## monoclinic HfO2 in P2_1/c, monoclinic, Ti_Hf–N_i, M_tot = 0 μ_B at q = +1, M_tot = 1 μ_B at q = 0, metastable state at q = 0
DD-r2SCAN results
remark: one charge is never the lowest (negative U)
mass-weighted displacement ΔQ between the charge states (+1/0): 1.69 amu^½ Å
largest displacement of an atom between the charge states (+1/0): 0.13 Å

## wurtzite AlN in P6_3mc, hexagonal, Si_Al–V_N, net magnetization 0 μB (q = -2), 1 μB (q = -3)
HISS results
remark: one charge is never the lowest (negative U)
mass-weighted displacement ΔQ between the charge states (-2/-3): 4.03 amu^½ Å
largest displacement of an atom between the charge states (-2/-3): 0.74 Å

## C in Fd-3m, Au on C's site, net spin 3 μB at charge 0 and 2 μB at charge -1
DD-r2SCAN results
mass-weighted displacement ΔQ between the charge states (0/-1): 1.37 amu^½ Å
largest displacement of an atom between the charge states (0/-1): 0.09 Å

## zircon-type HfSiO4, N_O, M_tot = 1 μ_B at q = +2, M_tot = 0 μ_B at q = +1, metastable state at q = +2
r2SCAN results
remark: one charge is never the lowest (negative U); the same atoms are lower as another defect; the spin is unsure
mass-weighted displacement ΔQ between the charge states (+2/+1): 2.36 amu^½ Å
largest displacement of an atom between the charge states (+2/+1): 0.20 Å

## wurtzite GaN in P63mc, Li on Ga's site next to Mg on Ga's site, net spin 1 μB at charge 0 and 2 μB at charge -1, in a metastable form at charge 0
HSE06 results
remark: may be a broken-symmetry spin state
mass-weighted displacement ΔQ between the charge states (0/-1): 1.78 amu^½ Å
largest displacement of an atom between the charge states (0/-1): 0.19 Å

## ZnGaInO4 in P2/m, monoclinic, N_O–Sn_Ga, ordered cation arrangement, at the O site with 2 Ga and 2 Zn nearest neighbours, mean distance 2.03 Å, net magnetization 1 μB in charge state +1 and 0 μB in charge state 0, metastable structure in charge state 0
HISS results
mass-weighted displacement ΔQ between the charge states (+1/0): 3.64 amu^½ Å
largest displacement of an atom between the charge states (+1/0): 0.25 Å

## monoclinic ZrO2, As_O, 3-coordinate O site, mean O–Zr bond length 2.09 Å, spin-only moments 0 μB (charge +1) and 1 μB (charge 0), charge +1 in a higher-lying local minimum
HISS results
remark: it has rearranged away from the named sites; one charge is never the lowest (negative U)
mass-weighted displacement ΔQ between the charge states (+1/0): 4.86 amu^½ Å
largest displacement of an atom between the charge states (+1/0): 0.46 Å

## CuAu-I ordered In0.5Ga0.5As, Ag_Ga, net magnetization 0 μB (q = 0), 1 μB (q = -1)
HISS results
remark: the spin is unsure
mass-weighted displacement ΔQ between the charge states (0/-1): 1.82 amu^½ Å
largest displacement of an atom between the charge states (0/-1): 0.06 Å

## β-Si3N4, Mg_Si–Si_N, at the N site with 3 Si neighbors (average distance 1.74 Å), spin moment 1 μB in the -2 charge state and 0 μB in the -3 charge state
r2SCAN results
remark: the pair isn't bound at some charges
mass-weighted displacement ΔQ between the charge states (-2/-3): 2.45 amu^½ Å
largest displacement of an atom between the charge states (-2/-3): 0.25 Å

## monoclinic Ga2O3, Rh_Ga, at the Ga site with 6 O neighbors (average distance 2.00 Å), spin moment 1 μB in the +1 charge state and 0 μB in the 0 charge state
HISS results
mass-weighted displacement ΔQ between the charge states (+1/0): 1.23 amu^½ Å
largest displacement of an atom between the charge states (+1/0): 0.08 Å

## ordered Hf0.5Zr0.5O2 in Pc, monoclinic, S_O, on the O sublattice with 2 Hf and 1 Zr neighbours, average bond length 2.11 Å, total magnetization 0 μB for q = +2 and 1 μB for q = +1, in a metastable structure at q = +1
DD-r2SCAN results
remark: one charge is never the lowest (negative U)
mass-weighted displacement ΔQ between the charge states (+2/+1): 6.02 amu^½ Å
largest displacement of an atom between the charge states (+2/+1): 0.72 Å

## near-interface oxygen vacancy in the a-Al2O3/ZnO(11-20) stack, d_int = 0.5 Å in ZnO (interface #1), 1NN shell: 1 Al, 3 Zn
HSE06 results
remark: one site in one model; this method missed its lab check; includes rebonding
mass-weighted displacement ΔQ between the charge states (+2/0): 12.4 amu^½ Å

## alpha-quartz SiO2 in P3_221, trigonal, F_O–V_O, net magnetization 0 μB (q = +1), 1 μB (q = 0)
DD-r2SCAN results
mass-weighted displacement ΔQ between the charge states (+1/0): 4.84 amu^½ Å
largest displacement of an atom between the charge states (+1/0): 0.74 Å

## α-Al2O3, Re_Al, net magnetization 3 μB (q = +1), 2 μB (q = 0)
HSE06 results
mass-weighted displacement ΔQ between the charge states (+1/0): 0.97 amu^½ Å
largest displacement of an atom between the charge states (+1/0): 0.08 Å

## diamond cubic Si, Pt_Si–O_i, net magnetization 0 μB (q = 0), 1 μB (q = -1)
HISS results
mass-weighted displacement ΔQ between the charge states (0/-1): 1.71 amu^½ Å
largest displacement of an atom between the charge states (0/-1): 0.10 Å

## anatase (TiO2), Fe_Ti, net magnetization 4 μB (q = 0), 5 μB (q = -1)
HISS results
mass-weighted displacement ΔQ between the charge states (0/-1): 2.11 amu^½ Å
largest displacement of an atom between the charge states (0/-1): 0.21 Å